{"formula": "amorphous oxide of In and Zn in the atomic ratio 5:1", "case": "H atom (neighbours In at 1.89 Å (which has 5 O), In at 1.92 Å (5 O); nearest O at 2.37 and 2.51 Å) at an O vacancy with one H 3.6 Å away (charge 0; as H on metal; the missing O was bonded to 4 In; the metals nearest to the vacant site are In at 2.0 Å, In at 2.2 Å, In at 2.4 Å, In at 2.5 Å and In at 3.5 Å)", "xc": "LAK on r2SCAN geometries", "remark": "not checked against measurements; a learned potential made the glass; it may ionize in a larger cell; this form is never the stable one in HSE06", "¹H Fermi contact hyperfine coupling [MHz]": 15.1, "A_min(¹H) (hyperfine principal value of smallest magnitude) [MHz]": 14.3, "principal ¹H hyperfine coupling constant of intermediate magnitude [MHz]": 14.5, "principal ¹H hyperfine coupling constant of greatest magnitude [MHz]": 16.5}
{"formula": "amorphous oxide of Ga and Zn in the atomic ratio 1:2", "case": "H atom (neighbours Ga at 1.62 Å (which has 3 O), Zn at 1.97 Å (3 O); nearest O at 2.76 and 2.85 Å) at an O vacancy holding one H (charge 0; as H on metal; the missing O was bonded to 1 Ga and 3 Zn; nearest metals Ga at 2.0 Å, Zn at 2.0 Å, Zn at 2.3 Å, Zn at 2.4 Å and Ga at 3.6 Å)", "xc": "LAK on r2SCAN geometries", "remark": "not checked against measurements; a learned potential made the glass; this form is never the stable one in HSE06", "¹H Fermi contact hyperfine coupling [MHz]": 40.5, "A_min(¹H) (hyperfine principal value of smallest magnitude) [MHz]": 37.3, "principal ¹H hyperfine coupling constant of intermediate magnitude [MHz]": 38.5, "principal ¹H hyperfine coupling constant of greatest magnitude [MHz]": 45.8}
{"formula": "amorphous In-Ga-Zn oxide (In:Ga:Zn = 1:3:6)", "case": "H atom (neighbours Zn at 1.73 Å (which has 4 O), In at 2.03 Å (5 O); nearest O at 2.66 and 2.68 Å) at an O vacancy holding one H (charge 0; as H on metal; the missing O was bonded to 3 In and 1 Zn; nearest metals Zn at 2.3 Å, In at 2.3 Å, In at 2.3 Å, In at 2.6 Å and In at 3.0 Å)", "xc": "LAK on r2SCAN geometries", "remark": "not checked against measurements; a learned potential made the glass; it may ionize in a larger cell; this form is never the stable one in HSE06", "¹H Fermi contact hyperfine coupling [MHz]": 64.4, "A_min(¹H) (hyperfine principal value of smallest magnitude) [MHz]": 60.9, "principal ¹H hyperfine coupling constant of intermediate magnitude [MHz]": 61.8, "principal ¹H hyperfine coupling constant of greatest magnitude [MHz]": 70.5}
{"formula": "amorphous indium gallium zinc oxide with an atomic ratio of In:Ga:Zn = 1:4:1", "case": "H atom (neighbours Ga at 1.82 Å (which has 4 O), Ga at 1.85 Å (5 O); nearest O at 2.64 and 2.69 Å) at an O vacancy holding one H (charge 0; as H on metal; the missing O was bonded to 2 Ga; nearest metals Ga at 1.7 Å, Ga at 2.1 Å, Ga at 2.7 Å, Zn at 2.8 Å and Zn at 3.1 Å)", "xc": "r²SCAN", "remark": "not checked against measurements; a learned potential made the glass; it may ionize in a larger cell; this form is never the stable one in HSE06", "¹H Fermi contact hyperfine coupling [MHz]": 138, "A_min(¹H) (hyperfine principal value of smallest magnitude) [MHz]": 131, "principal ¹H hyperfine coupling constant of intermediate magnitude [MHz]": 132, "principal ¹H hyperfine coupling constant of greatest magnitude [MHz]": 151}
{"formula": "amorphous InGaZnO4 of low density (5.53 g/cm³)", "case": "H atom (neighbours Ga at 1.66 Å (which has 3 O), Zn at 1.83 Å (3 O); nearest O at 2.65 and 2.75 Å) at an O vacancy holding one H (charge 0; as H on metal; the missing O was bonded to 1 In, 1 Ga and 1 Zn; nearest metals Ga at 1.7 Å, Zn at 2.2 Å, In at 2.6 Å, Zn at 3.1 Å and Zn at 3.5 Å)", "xc": "HSE06 on r2SCAN geometries", "remark": "not checked against measurements; a learned potential made the glass; this form is never the stable one in HSE06", "¹H Fermi contact hyperfine coupling [MHz]": 18.3, "A_min(¹H) (hyperfine principal value of smallest magnitude) [MHz]": 15.6, "principal ¹H hyperfine coupling constant of intermediate magnitude [MHz]": 15.9, "principal ¹H hyperfine coupling constant of greatest magnitude [MHz]": 23.5}
{"formula": "amorphous oxide of Ga and Zn in the atomic ratio 5:1", "case": "H atom (neighbours Zn at 1.74 Å (which has 4 O), Ga at 2.03 Å (3 O); nearest O at 2.48 and 2.61 Å; H at 1.82 Å) with the most spin in its sphere at an O vacancy holding two H (charge +1; as two H on metals; the missing O was bonded to 2 Ga and 1 Zn; nearest metals Ga at 1.8 Å, Ga at 2.2 Å, Zn at 2.3 Å, Ga at 2.9 Å and Ga at 3.2 Å)", "xc": "LAK on r2SCAN geometries", "remark": "a learned potential made the glass; the structure isn't a minimum in HSE06; this form is never the stable one in HSE06", "¹H Fermi contact hyperfine coupling [MHz]": 955, "A_min(¹H) (hyperfine principal value of smallest magnitude) [MHz]": 951, "principal ¹H hyperfine coupling constant of intermediate magnitude [MHz]": 956, "principal ¹H hyperfine coupling constant of greatest magnitude [MHz]": 958}
{"formula": "amorphous oxide of In and Zn in the atomic ratio 1:3", "case": "H that isn't a hydroxyl's at an O vacancy holding one H (charge 0; with one electron trapped on metals)", "xc": "LAK on r2SCAN geometries", "remark": "not checked against measurements; a learned potential made the glass; such forms are almost never the stable ones; most sites may ionize in a larger cell; some sites aren't minima in HSE06", "isotropic part of the hydrogen-1 hyperfine tensor averaged over 4 sites [MHz]": 68, "lowest ¹H A_iso among 4 sites [MHz]": 7.0, "max. a_iso(¹H) over 4 sites [MHz]": 155, "¹H isotropic HFCC std. dev. (1σ, 4 sites) [MHz]": 72}
{"formula": "amorphous oxide of Ga and Zn in the atomic ratio 2:1", "case": "H atom (neighbours Ga at 1.66 Å (which has 3 O), Ga at 1.79 Å (3 O); nearest O at 2.52 and 2.67 Å) at an O vacancy holding one H (charge 0; as H on metal; the missing O was bonded to 3 Ga; nearest metals Ga at 1.7 Å, Ga at 2.0 Å, Ga at 2.0 Å, Zn at 3.5 Å and Ga at 3.5 Å)", "xc": "r²SCAN", "remark": "not checked against measurements; a learned potential made the glass; this form is never the stable one in HSE06", "¹H Fermi contact hyperfine coupling [MHz]": 138, "A_min(¹H) (hyperfine principal value of smallest magnitude) [MHz]": 127, "principal ¹H hyperfine coupling constant of intermediate magnitude [MHz]": 128, "principal ¹H hyperfine coupling constant of greatest magnitude [MHz]": 159}
{"formula": "amorphous indium gallium zinc oxide with an atomic ratio of In:Ga:Zn = 1:2:1", "case": "H atom (neighbours Zn at 1.80 Å (which has 4 O), In at 1.97 Å (5 O), In at 2.34 Å (5 O); nearest O at 2.27 and 2.35 Å) at an O vacancy holding one H (charge 0; as H on metal; the missing O was bonded to 1 In, 2 Ga and 1 Zn; nearest metals Ga at 1.8 Å, In at 1.9 Å, Zn at 2.6 Å, Ga at 2.6 Å and In at 3.6 Å)", "xc": "r²SCAN", "remark": "not checked against measurements; a learned potential made the glass; this form is never the stable one in HSE06", "¹H Fermi contact hyperfine coupling [MHz]": 119, "A_min(¹H) (hyperfine principal value of smallest magnitude) [MHz]": 116, "principal ¹H hyperfine coupling constant of intermediate magnitude [MHz]": 117, "principal ¹H hyperfine coupling constant of greatest magnitude [MHz]": 124}
{"formula": "amorphous oxide of In and Ga in the atomic ratio 1:1", "case": "H atom (neighbours Ga at 1.63 Å (which has 3 O), In at 1.99 Å (4 O); nearest O at 2.45 and 2.65 Å) at an O vacancy holding one H (charge 0; as H on metal; the missing O was bonded to 1 In and 2 Ga; nearest metals In at 2.1 Å, Ga at 2.1 Å, Ga at 2.2 Å, Ga at 3.1 Å and In at 3.4 Å)", "xc": "r²SCAN", "remark": "not checked against measurements; a learned potential made the glass; this form is never the stable one in HSE06", "¹H Fermi contact hyperfine coupling [MHz]": 24.7, "A_min(¹H) (hyperfine principal value of smallest magnitude) [MHz]": 22.3, "principal ¹H hyperfine coupling constant of intermediate magnitude [MHz]": 22.9, "principal ¹H hyperfine coupling constant of greatest magnitude [MHz]": 28.9}
{"formula": "In2O3 with an amorphous structure", "case": "H atom (neighbours In at 1.86 Å (which has 5 O), In at 1.93 Å (5 O); nearest O at 2.47 and 2.51 Å) at an O vacancy with one H 3.3 Å away (charge 0; as H on metal; the missing O was bonded to 3 In; the metals nearest to the vacant site are In at 1.6 Å, In at 2.1 Å, In at 2.4 Å, In at 3.1 Å and In at 3.8 Å)", "xc": "HSE06 on r2SCAN geometries", "remark": "not checked against measurements; a learned potential made the glass; this form is never the stable one in HSE06", "¹H Fermi contact hyperfine coupling [MHz]": 10.1, "A_min(¹H) (hyperfine principal value of smallest magnitude) [MHz]": 9.1, "principal ¹H hyperfine coupling constant of intermediate magnitude [MHz]": 9.4, "principal ¹H hyperfine coupling constant of greatest magnitude [MHz]": 12.0}
{"formula": "amorphous In-Ga-Zn oxide (In:Ga:Zn = 2:3:1)", "case": "H that isn't a hydroxyl's at an O vacancy holding one H (charge 0; with one electron trapped on metals)", "xc": "r²SCAN", "remark": "not checked against measurements; a learned potential made the glass; such forms are almost never the stable ones; some sites may ionize in a larger cell; some sites aren't minima in HSE06; some sites have a separate and much higher structure than the next lower charge's", "isotropic ¹H hyperfine coupling, mean over the 8 sites where it's bonded to 1 In and 1 Ga [MHz]": 68, "isotropic ¹H hyperfine coupling, mean over the 3 sites where it's bonded to 1 In and 1 Zn [MHz]": 118}
{"formula": "amorphous In-Ga oxide (In:Ga = 1:5)", "case": "H atom (neighbours Ga at 1.66 Å (which has 4 O), Ga at 1.99 Å (4 O); nearest O at 2.37 and 2.43 Å) at an O vacancy holding one H (charge 0; as H on metal; the missing O was bonded to 4 Ga; nearest metals Ga at 1.9 Å, Ga at 2.1 Å, Ga at 2.5 Å, Ga at 2.5 Å and Ga at 2.6 Å)", "xc": "LAK on r2SCAN geometries", "remark": "not checked against measurements; a learned potential made the glass; it may ionize in a larger cell; this form is never the stable one in HSE06", "¹H Fermi contact hyperfine coupling [MHz]": 91, "A_min(¹H) (hyperfine principal value of smallest magnitude) [MHz]": 87.0, "principal ¹H hyperfine coupling constant of intermediate magnitude [MHz]": 88.0, "principal ¹H hyperfine coupling constant of greatest magnitude [MHz]": 97.0}